## Mg substituting for Al at the 180° domain wall on (101̄0) in wurtzite AlN, zigzag polarity inversion boundary (IDB*), -2% biaxial strain normal to [0001], defect charge -1 e, one defect for every 92 Å² of boundary
HSE06 on r²SCAN+rVV10 geometries results
remark: not checked against measurements; a deeper place may be missing; uncorrected for its images' field, which can attract the wall
binding energy of the defect to the domain wall, positive for attraction: 0.049 eV

## C₂H₆ adsorption complex on Si₀.₅Ge₀.₅(100)-(2x1) at an hydrogen coverage of one atom per dimer atom, 0.82 intact molecules per nm²
r²SCAN+rVV10 results
remark: one random arrangement of the alloy
net QTAIM charge of the adsorbate: -0.02 e
vacuum-level change caused by the adsorbate: -0.05 eV

## CHOH adsorbed on Si-terminated tetragonal MoSi2(112)
optB88-vdW//rev-vdW-DF2 results
remark: the same calculation in rev-vdW-DF2 missed its lab check; the surface itself rearranges
formation energy w.r.t. CH₄(g) + H₂O(g) + H₂(g): 1.34 eV

## amorphous phase of InGaZnO₄ (270 K/ps quench), Zn atom (bonded to 4 O; 3.74 Å from the defect) at an O vacancy (charge 0; the missing O was bonded to 2 In and 1 Ga; nearest metals In at 1.0 Å, In at 2.2 Å, Ga at 2.9 Å, Ga at 3.4 Å and Zn at 3.7 Å)
HSE06 on r²SCAN geometries results
remark: such values missed their lab check; a learned potential made the glass; the structure isn't a minimum in HSE06
QCC C_Q for Zn-67: 16.3 MHz

## Y₃Os₈B₆ in Fmmm, relaxed using the r2SCAN functional, a the shortest axis and c the longest
r²SCAN + Boltzmann transport with a constant mean free path results
remark: this method missed its lab check
ordinary RH at 295 K (H ∥ a, low-field limit, negative if electron-like): 3.68 ×10⁻¹⁰ m³/C
normal Hall coefficient at 295 K (low field along b, negative for n-type conduction): 5.92 ×10⁻¹⁰ m³/C
ordinary part of the weak-field Hall coefficient at 295 K for H//c (RH < 0 if electron-like): -2.42 ×10⁻¹⁰ m³/C
ordinary RH at 295 K (low-field limit, directional average, negative if electron-like): 2.39 ×10⁻¹⁰ m³/C

## gas-phase reaction MoCl5 + cyclo[CH2SiH2CH2SiH2] → Mo(CH2SiH2CH2SiH2Cl)Cl4, second reactant: a molecular model of a carbosilane ring of two Si; surface modeled: a low-k organosilicate
ωB97X-D3(BJ) (ωB97X-V for some structures) results
molar activation entropy from infinitely separated reactants along the doublet reaction path at 1 bar and 298 K: -186.0 J/(mol K)
ΔE_ZPE (doublet TS minus separated reactants): 3.7 kJ/mol

## surface reaction Al(N(CH₃)₂)2(ads) + NiCl₂(ads) → Al(N(CH₃)₂)2Cl(ads) + NiCl(ads) on Al/Ni-terminated NiAl(110)
harmonic transition-state theory on RPBE//rev-vdW-DF2 results
remark: a lower minimum lies just before the saddle
log10 of the forward reaction rate per site in s⁻¹ at unit coverages and 200 °C: 13.0
log10 of the forward reaction rate per site in s⁻¹ at unit coverages and 300 °C: 13.1
log10 of the forward reaction rate per site in s⁻¹ at unit coverages and 400 °C: 12.9

## F at the asymmetric 104° grain boundary (2 -3 5)/(-1 0 -1) in MnP-type NiSi, lowest arrangement found, 3.16 solute atoms per nm²
r2SCAN meta-GGA results
remark: the solute changed the boundary's structure; may depend on the cell's size
min. F-Si interatomic distance, d_min: 1.60 Å
average net Bader charge per F solute atom: -0.90 e
average volume of the Voronoi polyhedra around the F solute atoms: 15.2 Å3

## 2×1-reconstructed Si(100) with both atoms of each dimer terminated by one Cl apiece, reaction PCl3 → PCl2* + Cl* (opening one of the surface's Si-Si bonds), 1.18 nm² supercell, gas pressure 10 Pa
transition-state theory on optB88-vdW//r²SCAN+rVV10 results
remark: r2SCAN+rVV10 missed its lab check on sticking probabilities
Arrhenius parameter Ea for the rate constant from the adsorbed state at 250 °C: 2.18 eV
log10 of the forward rate constant from the adsorbed state (s⁻¹) at 250 °C: -8.7
log10 of the backward rate constant (s⁻¹) at 250 °C: 5.7
log10(r_fwd / s⁻¹) per site at 250 °C, reverse reaction neglected: -17.5

## the gas-phase dissociative ionization e⁻ + GaHCl → GaCl⁺ + H + 2 e⁻
r²SCAN-D4//ωB97X-D3(BJ) results
remark: not checked against measurements
thermochemical threshold at 0 K: 10.95 eV

## Σ19 (331)[1-10] symmetric tilt grain boundary in diamond-cubic C
RPA results
remark: not checked against measurements; a coarse k-mesh
grain boundary energy per unit area: 1.845 J/m²

## first transition state in the aqueous cleavage of the Zr-N bond of ZrF3-NHZr(OH)3 (a cluster model of the oxidised surface of a nitride of Zr) by H2O2 (keeping its O-O bond), 3 further explicit waters, etchant at 1 mol/L, a path on which the metal first binds the new group; at this point: Zr-O forms
ωB97M-V/SMD//B3LYP-D4 results
Zr-N Wiberg bond order (bond to the leaving group): 0.43
IAO-derived charge of the zirconium center: 1.89 e
intrinsic atomic orbital (IAO) charge of the departing nitrogen: -0.98 e
forming-bond Zr–O Wiberg index: 0.05